Simulation summary

Formula	Space group	System	Method	Result
BaSnTe2	R-3m	-	r2SCAN+rVV10	bulk modulus B0 38 GPa
O₅SbV	P2₁2₁2₁	neutral v_O	r²SCAN	M_tot(with vacancy) − M_tot(pristine) 0.00 Bohr magnetons
ClF₃₁K₁₆N₁₆O₁₆	P1	-	r2SCANh	V/N 15.9 A^3/atom
AgS₁₆TlZn₁₄(010)	Cm	-	r²SCAN	surface energy γ 0.56 J m⁻²